Q: What does rev-vdW-DF2 give for Ru(0001) with adsorbed Ru(OH)F4 (remark: this method missed its lab check)?
A: The formation energy (against Ru(s), HF(g), H2O(g) and H2(g)) is -0.35 eV.

Q: What does optB88-vdW//rev-vdW-DF2 give for CH3O on F-precovered Mo(110) (7.1 F/nm²) (surface cell area 1.12 nm²) (remark: the same calculation in rev-vdW-DF2 missed its lab check on clean surfaces)?
A: The formation energy (against CH4(g), H2O(g) and H2(g)) is -0.50 eV and the change in adsorption energy from the clean surface (positive if weaker) is 0.13 eV.

Q: What does optB88-vdW//rev-vdW-DF2 give for Hf(HBr)NBr3 adsorbed on the Hf/N termination of HfN(100) (remark: the same calculation in rev-vdW-DF2 missed its lab check; the program warned about an electronic state)?
A: The formation energy (against Hf(s), HBr(g), NH3(g) and H2(g)) is -9.45 eV.

Q: What does RPBE//rev-vdW-DF2 give for adsorbed cyclo[C(CH3)(SiCl)CHCHCHCH] on the Si-terminated PtSi(011) surface (axes b < a < c) (remark: the same calculation in rev-vdW-DF2 missed its lab check; the surface itself rearranges)?
A: The formation energy (against CH4(g), SiH4(g), HCl(g) and H2(g)) is 6.22 eV.

Task: estimate the r2SCAN+rVV10//rev-vdW-DF2 result for SiN(CH3)2 adsorbed on Si-terminated NiSi2(111) (remark: the same calculation in rev-vdW-DF2 missed its lab check).
Answer: formation energy (against CH4(g), NH3(g), SiH4(g) and H2(g)) 1.07 eV

Q: What does HSE06 give for interstitial O2 in amorphous In-Zn-O (In:Zn = 1:2) (at a site beside a void where it rests at charge -1 as a superoxide ion, with O bonded to Zn at 2.08 Å, Zn at 2.15 Å, Zn at 2.49 Å, and O bonded to In at 2.22 Å, In at 2.47 Å, Fermi level at the conduction band minimum, against O2 gas) (remark: a learned potential made the glass; not checked against measurements, and a related check on crystals missed; without dispersion; one site in one model; includes a lasting rearrangement of the glass)?
A: The formation energy (charge -1) is 0.88 eV.

Task: estimate the optB88-vdW//rev-vdW-DF2 result for CHCHCH adsorbed on the N/Ti termination of TiN(100) (remark: the same calculation in rev-vdW-DF2 missed its lab check).
Answer: formation energy (against CH4(g) and H2(g)) 4.49 eV

Q: What does rev-vdW-DF2 give for CH2C(O)CHC(CH2)O adsorbed on CO-precovered Rh(111) with 6.0 CO per nm² (surface cell area 1.01 nm²) (remark: this method missed its lab check on clean surfaces)?
A: The formation energy (against CH4(g), H2O(g) and H2(g)) is 4.81 eV and the change in adsorption energy from the clean surface (positive if weaker) is 0.33 eV.

Q: What does RPBE//rev-vdW-DF2 give for Ir(C2H4) on the Si-terminated IrSi(011) surface (axes b < a < c) (remark: the same calculation in rev-vdW-DF2 missed its lab check)?
A: The formation energy (against Ir(s), CH4(g) and H2(g)) is 2.24 eV.

Q: What does rev-vdW-DF2 give for the cyclo[CCCH2CH2CCCH2CH] surface species on iridium (111) (remark: this method missed its lab check)?
A: The formation energy (against CH4(g) and H2(g)) is 6.97 eV.

Task: estimate the HISS result for F on O's site in amorphous InGaZnO4 (at an O site originally bonded to Ga at 1.84 Å, Ga at 1.88 Å, Zn at 2.03 Å, Fermi level at the conduction band minimum, against ½F2 and ½O2) (remark: a learned potential made the glass; not checked against measurements; one site in one model).
Answer: formation energy (charge +1) -0.04 eV

Q: What does HSE06 (relaxed in HSE06) give for substitutional F at the O site in a-InGaZnO with In:Ga:Zn = 10:1:1 (O site, pre-defect bonds to In of 2.07/2.10/2.16 Å, E_F = E_C, vs. ½F2 and ½O2) (remark: a learned potential made the glass; not checked against measurements; one site in one model)?
A: The formation energy (charge +1) is -1.55 eV.

Task: estimate the HISS result for an N vacancy close to the Si3N4/Al0.25Ga0.75N interface for the two polar orientations of Al0.25Ga0.75N (5.3 Å into amorphous Si3N4 from interface 2 (N face, (000-1), of Al0.25Ga0.75N), site bonded to 3 Si, E_F at the Al0.25Ga0.75N VBM, relative to N2 molecules) (remark: one site in one model; includes a wider rearrangement of the stack; not checked against measurements).
Answer: formation energy (charge +2) -4.41 eV and formation energy (charge +1) -2.12 eV

Q: What does HSE06 give for interstitial H near the interface of amorphous SiO2 on amorphous InGaZnO4 (model 2) (2.0 Å into the amorphous SiO2 from interface 2, bonded to 1 O at charge +1, bonded to 1 Ga + 1 In at charge -1, Fermi level at the VBM of amorphous InGaZnO4, against H2 molecules) (remark: one site in one model; not checked against measurements)?
A: The formation energy (charge +1) is -3.26 eV.

Task: estimate the rev-vdW-DF2 result for SiFI adsorbed on Ni/Si-terminated NiSi(010) (axes b < a < c) (remark: this method missed its lab check; some starts fell apart, so it may be short-lived).
Answer: formation energy (against HF(g), SiH4(g), HI(g) and H2(g)) -3.32 eV

Task: estimate the r2SCAN+rVV10//rev-vdW-DF2 result for Ti(CH2)Cl3 adsorbed on Si-terminated C49-TiSi2(021) (axes a < c < b) (remark: the same calculation in rev-vdW-DF2 missed its lab check).
Answer: formation energy (against Ti(s), CH4(g), HCl(g) and H2(g)) -4.41 eV

Q: What does HISS give for a molecule of O2 occupying an interstice of the amorphous In2O3 network (site adjoining a void, optimized at q = 0 to O2 of spin multiplicity 3, one O with a 2.50 Å bond to In, the other with no M–O bond, ε_F at the CBM, chemical potential from O2 gas) (remark: a learned potential made the glass; not checked against measurements, and a related check on crystals missed; without dispersion; one site in one model; includes a lasting rearrangement of the glass)?
A: The formation energy (charge -2) is -1.18 eV.

Task: estimate the optB88-vdW//rev-vdW-DF2 result for adsorbed SiFCH3 on the Ni-terminated (100) surface of δ-Ni2Si (axis convention b < a < c) (remark: the same calculation in rev-vdW-DF2 missed its lab check).
Answer: formation energy (against CH4(g), SiH4(g), HF(g) and H2(g)) -1.84 eV

Task: estimate the optB88-vdW//rev-vdW-DF2 result for Mo(CH3C(CH2)(CH3)N)((CH3)3CN) adsorbed on Mo/N-terminated β-Mo2N(001) (remark: the same calculation in rev-vdW-DF2 missed its lab check; the program warned about an electronic state).
Answer: formation energy (against Mo(s), CH4(g), NH3(g) and H2(g)) 3.41 eV

Task: estimate the r2SCAN+rVV10//rev-vdW-DF2 result for cyclo[CCHCCHCH] adsorbed on N-terminated ε-TaN(10-11) (remark: the same calculation in rev-vdW-DF2 missed its lab check).
Answer: formation energy (against CH4(g) and H2(g)) 5.61 eV

Q: What does RPBE//rev-vdW-DF2 give for W(110) with adsorbed SiBr3 (remark: the same calculation in rev-vdW-DF2 missed its lab check; some starts fell apart, so it may be short-lived)?
A: The formation energy (against HBr(g), SiH4(g) and H2(g)) is -3.31 eV.

Q: What does r²SCAN give for an O vacancy near the interface of monoclinic HfO2(001) on amorphous SiO2 (5.9 Å into the monoclinic HfO2 from interface 2, at a site bonded to 3 Hf, Fermi level at the VBM of monoclinic HfO2, against O2 molecules) (remark: one site in one model; not checked against measurements)?
A: The formation energy (charge +2) is 0.29 eV, the formation energy (charge +1) is 3.30 eV, the formation energy (charge 0) is 6.76 eV, the formation energy (charge -1) is 11.31 eV and the formation energy (charge -2) is 16.05 eV.

Q: What does HSE06 give for interstitial oxygen in amorphous indium gallium oxide (In:Ga = 1:5) (Fermi level at the CBM, chemical potential set by ½O2, site forming a peroxide-type O–O dimer in the 0 charge state, with Ga neighbors at 1.93 and 2.01 Å from one atom and 1.94 and 2.18 Å from the other) (remark: a learned potential made the glass; not checked against measurements, and a related check on crystals missed; one site in one model)?
A: The formation energy (charge 0) is 1.04 eV and the formation energy (charge -2) is -1.79 eV.

Task: estimate the r²SCAN result for O-site N in amorphous In-Ga mixed oxide ([In]:[Ga] = 1:1) (O site, pre-defect bonds to Ga of 1.85/1.88/2.04 Å, E_F = E_C, vs. ½N2 and ½O2) (remark: a learned potential made the glass; not checked against measurements, and a related check on crystals missed; one site in one model).
Answer: formation energy (charge +1) 4.59 eV and formation energy (charge -1) 3.93 eV